First-principles data

CaPtAl (#129), Na(Ca) defect, 1 in 8 | r2SCAN | density of states within about 0.4 eV of the Fermi energy 0.448 states/eV per atom
CuAlGe (110) (#216), 10.1 Å film | TM | density of states within about 0.2 eV of the Fermi energy 0.361 states/eV per atom
CuSnBi (#216), Bi(Sn)⁰ defect, 24-atom cell, from the pure elements | r²SCAN+rVV10 | defect formation enthalpy ΔH_f 0.22 eV
CaMg3Ti4O12 (Pm) | MACE-MPA-0 (machine-learned potential) (remark: doubtful: the cell and its end members may not have kept one structure) | excess enthalpy over a mechanical mixture of Pnma CaTiO₃ and Pnma MgTiO₃ 13.77 meV/atom
IrSnS4 (C2/m), sheet, 2 layers | rVV10 | density of states within about 0.2 eV of the Fermi energy 0.648 states/eV per atom
KRb₃Li₄Te₄ (#107) | PET-OMat-S (machine-learned potential) | transverse acoustic velocity v_T in polycrystalline form 1.737 km s⁻¹ | elastic Debye temperature θ_D 180.1 K
MgPtAgGa (F-43m), (110) surface, 11.1 Å film | r²SCAN+SOC | density of states within about 0.2 eV of the Fermi energy 0.325 states/eV per atom
Hf₃Rh₄In (#166), V(Rh)⁰ defect (8-fold site), 32-atom cell | PBEsol | density of states within about 0.4 eV of the Fermi energy 0.654 states/eV per atom
RhAsS (Pca21), (010) surface, 17.3 Å film | HSE06 | average nearest-neighbour interatomic distance 2.297 Å | slab thickness between the outermost nuclei 15.64 Å | shortest interatomic distance 2.230 Å
FrNbF6 (R-3), (11-20) surface, 4.1 Å film | HSE06 | CBM depth below vacuum 3.27 eV
Ca3NbN3 (Cmcm), C substituting for N (6-fold site), 1 in 12 | r2SCAN | a-axis lattice constant 8.881 Å | lattice parameter b 10.71 Å | c 5.078 Å | average distance from the dopant site to its nearest neighbor 1.967 Å | relative change in volume per atom 1.139 %
Sc4HfNi5 (P4/mmm) | MACE-MPA-0 (machine-learned potential) | stiffness matrix element C44 41.21 GPa | Poisson's ratio from the Hill-averaged bulk and shear moduli 0.317 | longitudinal wave velocity of the polycrystalline aggregate 5.038 km s⁻¹ | transverse acoustic velocity v_T in polycrystalline form 2.610 km s⁻¹ | elastic Debye temperature θ_D 344.3 K
LiZrNiIn (#216) | mBEEF | theoretical largest energy gap near the Fermi level 0.654 eV | theoretical ε(lowest unoccupied) − ε(highest occupied) 0.654 eV
NbPd6Cu (P4/mmm), neutral Pd-on-Cu antisite, 32-atom cell | HSE03 | density of states within about 0.4 eV of the Fermi energy 0.568 states/eV per atom
Ba₂Al₇Ge (#115), Cᵢ⁰ defect, 40-atom cell, from the pure elements | r²SCAN+SOC | defect formation enthalpy ΔH_f 0.92 eV
WMoS₂Te₂ (#6), two-dimensional structure, 2 layers | HSE06 (remark: doubtful) | valence band maximum below the vacuum level 6.22 eV
Mg₃Cd₃S₅Te (#8), V(Mg)⁰ defect (next to 4 S), 36-atom cell | DD-r²SCANH (remark: doubtful) | net magnetic moment of the simulation cell (spin only) 2 Bohr magnetons
BaZnO₂ (100) (#33), 12.6 Å film | optB88-vdW | valence band maximum below the vacuum level 2.99 eV
BaIn₂Ir₄Sn₄ (#121) | r2SCAN (remark: doubtful: the gap is so narrow that the bands may be inverted) | m_e* 0.64 mₑ
Ca₂Pt₃AlGe₄ (#115), V(Pt)⁰ defect (8-fold site), 30-atom cell | PBEsol | density of states within about 0.4 eV of the Fermi energy 0.403 states/eV per atom
Ga₂Al₂NP₃ (#1), V(Al)⁰ defect (next to 2 N), 32-atom cell | r2SCAN | max. displacement of host atoms 0.596 Å
Sr2SH2 (P-3m1) | PBEsol | theoretical band gap 1.67 eV
Sc₄CP₂ (#55) | PBEsol | lowest Γ-point phonon frequency excluding acoustic modes (imaginary reported as negative) 116.9 cm^-1
CrIrCo₂ (#63) | PET-OMat-S (machine-learned potential) | shear modulus (VRH average) 120.4 GPa | E_Hill 306.4 GPa | Poisson's ratio from the Hill-averaged bulk and shear moduli 0.273 | longitudinal wave velocity of the polycrystalline aggregate 5.463 km s⁻¹ | transverse acoustic velocity v_T in polycrystalline form 3.053 km s⁻¹ | elastic Debye temperature θ_D 446.5 K